Calculated properties

Y₆PdBi₂ (P31m), neutral Y vacancy (11-fold site), 27-atom simulation cell, with respect to the elemental phases by PET-OMat-S (machine-learned potential) => defect formation energy 1.7 eV
IrAl2O6 (P42/mnm), neutral O vacancy (site 2 of 2), 36-atom cell, from the pure elements by DFT-HSE06 (remark: doubtful: it includes the strain energy of another functional's geometry) => defect formation energy 1.6 eV
ZrTa₂AlC₂ (P6₃/mmc), neutral C vacancy, 48-atom simulation cell, with respect to the elemental phases by DFT-r2SCAN => defect formation energy 2.5 eV
ordered Sc₀.₂₅In₀.₂₅Ga₀.₅N (C2/m), neutral Ga-on-Sc antisite defect, 32-atom simulation cell, with respect to the elemental phases by r²SCAN-L (remark: doubtful: it includes the strain energy of another functional's geometry) => defect formation energy 3.9 eV
ordered Mg₀.₂₅Cd₀.₂₅Zn₀.₅O (R3m), neutral Cd-on-Mg antisite defect, 32-atom simulation cell, with respect to the elemental phases by DFT-r2SCAN => defect formation energy 3.6 eV
ordered AlAs₀.₈Sb₀.₂ (Imm2), neutral Sb-on-Al antisite defect (next to 4 As), 30-atom simulation cell, with respect to the elemental phases by DFT-PBEsol (remark: doubtful: it includes the strain energy of another functional's geometry) => defect formation energy 2.5 eV
ordered Sc₀.₃₇₅In₀.₃₇₅Al₀.₂₅N (P3m1), neutral O interstitial, 32-atom simulation cell, with respect to the elemental phases by mBEEF (remark: doubtful: it includes the strain energy of another functional's geometry) => defect formation energy 0.3 eV
BaAu12 (C2/m), neutral He interstitial, 26-atom cell, Au-rich by OFR2 (remark: doubtful: it includes the strain energy of another functional's geometry) => defect formation energy 1.9 eV
MgZn₂Se₂Te (P3m1), neutral Zn vacancy (site 2 of 4), 48-atom simulation cell, with respect to the elemental phases by r²SCAN+D4+SOC (remark: doubtful) => defect formation energy 2.9 eV
Ta₂VRu₅ (Pbam), neutral vanadium vacancy, 32-atom simulation cell, with respect to the elemental phases by PET-MAD-S 1.6 (machine-learned potential) => defect formation energy 3.3 eV
Ca₂IrPt₃Al₄ (P4̄m2), neutral Ne interstitial, 30-atom simulation cell, with respect to the elemental phases by PET-OMAD-S (machine-learned potential) => defect formation energy 3.6 eV
ordered Sc₀.₁₂₅In₀.₇₅Ga₀.₁₂₅N (C2/m), neutral N vacancy (site 3 of 4), 32-atom simulation cell, with respect to the elemental phases by r²SCAN+D3(BJ)-ATM (remark: doubtful: it includes the strain energy of another functional's geometry) => defect formation energy 2.5 eV
ScZnIn (P63mc), neutral Sc vacancy, 36-atom cell, from the pure elements by DFT-HSE06 (remark: doubtful: it includes the strain energy of another functional's geometry) => defect formation energy 2.8 eV
Mg₅AgZn₂ (Fmmm), neutral O interstitial, 32-atom simulation cell, with respect to the elemental phases by DFT-r2SCAN => defect formation energy -3.8 eV
In₃PAsSb (P4̄m2), neutral interstitial In, 24-atom simulation cell, with respect to the elemental phases by MS-B86bl (remark: doubtful: it includes the strain energy of another functional's geometry) => defect formation energy 1.8 eV
Pa3As4 (I-43d), neutral As vacancy, 28-atom cell, As-rich by TM (remark: doubtful: it includes the strain energy of another functional's geometry) => defect formation energy 3.5 eV
TiSnS₄ (P3̄m1), neutral S vacancy (site 1 of 4), 36-atom simulation cell, with respect to the elemental phases by r²SCAN+D3(BJ) => defect formation energy 2.0 eV
AgAl₅ (P3m1), neutral B interstitial, Al-rich case, periodic cell with 48 atoms by DFT-r2SCAN => defect formation energy 1.0 eV
Ti₇CN₆ (C2/m), neutral Ti vacancy (site 4 of 4), 42-atom simulation cell, with respect to the elemental phases by DFT (LDA) (remark: doubtful: it includes the strain energy of another functional's geometry) => defect formation energy 4.2 eV
yttrium monoaluminate (R3̄c), neutral Al vacancy, 40-atom simulation cell, with respect to the elemental phases by DFT (LDA) (remark: doubtful: it includes the strain energy of another functional's geometry) => defect formation energy 13.1 eV
V₂RhPt (Cmmm), neutral vanadium-on-Pt antisite defect, 32-atom simulation cell, with respect to the elemental phases by PET-OMat-S (machine-learned potential) => defect formation energy 1.6 eV
WMo3S6Te2 (Pm), neutral H interstitial, 24-atom cell, from the pure elements by DFT (LDA) (remark: doubtful: it includes the strain energy of another functional's geometry) => defect formation energy 0.8 eV
RuSeTe (P2₁3), neutral Te vacancy, 24-atom simulation cell, with respect to the elemental phases by DFT-HSE06 (remark: doubtful: it includes the strain energy of another functional's geometry) => defect formation energy 4.2 eV
AuInSb (P3m1), neutral In vacancy, 27-atom simulation cell, with respect to the elemental phases by DFT (LDA) (remark: doubtful: it includes the strain energy of another functional's geometry) => defect formation energy 1.1 eV
CaMg₂Rh (Pnma), neutral Rh vacancy, 32-atom simulation cell, with respect to the elemental phases by DFT-PBEsol => defect formation energy 1.5 eV
In₅GaSb₆ (P2), neutral Sb vacancy (next to 1 Ga and 3 In), 24-atom simulation cell, with respect to the elemental phases by DFT (LDA) (remark: doubtful: it includes the strain energy of another functional's geometry) => defect formation energy 2.7 eV
Ag₅In₂Sn (Pmmm), neutral Ag-on-Sn antisite defect, 32-atom simulation cell, with respect to the elemental phases by DFT-r2SCAN => defect formation energy -0.4 eV
Au₂Cu₄Sn₃Bi₃ (P3m1), neutral B interstitial, 36-atom simulation cell, with respect to the elemental phases by rev-vdW-DF2 (remark: doubtful: it includes the strain energy of another functional's geometry) => defect formation energy 2.6 eV
ordered Ge₀.₁₂₅Si₀.₈₇₅ (R3m), neutral Si vacancy (site 7 of 14), Ge-rich case, periodic cell with 48 atoms by DFT-r2SCAN (remark: doubtful: a label or description may not fit the structure that was computed) => defect formation energy 3.2 eV
MnFe₂Sn (R3̄m), neutral Sn vacancy, 32-atom simulation cell, with respect to the elemental phases by DFT-PBEsol (remark: doubtful) => defect formation energy 1.7 eV
ordered Cd₀.₅Zn₀.₅S₀.₅Se₀.₅ (R3m), neutral Zn vacancy (site 2 of 4), 48-atom simulation cell, with respect to the elemental phases by DFT (LDA) (remark: doubtful: it includes the strain energy of another functional's geometry) => defect formation energy 3.8 eV
ordered In₀.₅Ga₀.₅S₀.₃₇₅Se₀.₆₂₅ (P3m1), neutral Se vacancy (site 1 of 5), 48-atom simulation cell, with respect to the elemental phases by r²SCAN+rVV10 (remark: doubtful: it includes the strain energy of another functional's geometry) => defect formation energy 2.0 eV